At the r²SCAN+rVV10 level, Ca₄P₂Te [I-42d] shows a calculated VBM–CBM gap of 2.0 eV.